VMoPt2 [P4/mmm] by r²SCAN -> V 3d projected DOS at the Fermi level (states/eV per V atom) 1.03, Mo 4d projected DOS at the Fermi level (states/eV per Mo atom) 0.93, Pt 5d projected DOS at the Fermi level (states/eV per Pt atom) 0.25
La2 N1 Sn1 Y1 [No. 123] by r2SCAN+rVV10 -> La 5d projected DOS at the Fermi level (states/eV per La atom) 0.84, La 4f projected DOS at the Fermi level (states/eV per La atom) 0.13, Y 4d projected DOS at the Fermi level (states/eV per Y atom) 0.89, Sn 5s projected DOS at the Fermi level (states/eV per Sn atom) 0.022, Sn 5p projected DOS at the Fermi level (states/eV per Sn atom) 0.24, N 2p projected DOS at the Fermi level (states/eV per N atom) 0.087
Ag3 Al1 Ca4 [No. 25] by r²SCAN -> Ca 3d projected DOS at the Fermi level (states/eV per Ca atom) 0.55, Ag 4d projected DOS at the Fermi level (states/eV per Ag atom) 0.033, Al 3p projected DOS at the Fermi level (states/eV per Al atom) 1.17
Pd2 Y1 Zn3 [No. 191] by r²SCAN -> Y 4d projected DOS at the Fermi level (states/eV per Y atom) 1.19, Pd 4d projected DOS at the Fermi level (states/eV per Pd atom) 0.16, Zn 3d projected DOS at the Fermi level (states/eV per Zn atom) 0.012
Hf1 Ni1 Rh1 Sc1 [No. 216] by r²SCAN -> Sc 3d projected DOS at the Fermi level (states/eV per Sc atom) 0.54, Hf 5d projected DOS at the Fermi level (states/eV per Hf atom) 0.83, Ni 3d projected DOS at the Fermi level (states/eV per Ni atom) 0.63, Rh 4d projected DOS at the Fermi level (states/eV per Rh atom) 0.42
Ir2 La4 Rh1 [No. 12] by r²SCAN -> La 5d projected DOS at the Fermi level (states/eV per La atom) 0.62, La 4f projected DOS at the Fermi level (states/eV per La atom) 0.056, Rh 4d projected DOS at the Fermi level (states/eV per Rh atom) 0.17, Ir 5d projected DOS at the Fermi level (states/eV per Ir atom) 0.12
Fe3 Ni1 Ti4 [No. 47] by r²SCAN -> Ti 3d projected DOS at the Fermi level (states/eV per Ti atom) 0.44, Fe 3d projected DOS at the Fermi level (states/eV per Fe atom) 0.41, Ni 3d projected DOS at the Fermi level (states/eV per Ni atom) 0.44
Y2PdGe [Amm2] by r²SCAN -> Y 4d projected DOS at the Fermi level (states/eV per Y atom) 0.40, Pd 4d projected DOS at the Fermi level (states/eV per Pd atom) 0.085, Ge 4s projected DOS at the Fermi level (states/eV per Ge atom) 0.005, Ge 4p projected DOS at the Fermi level (states/eV per Ge atom) 0.38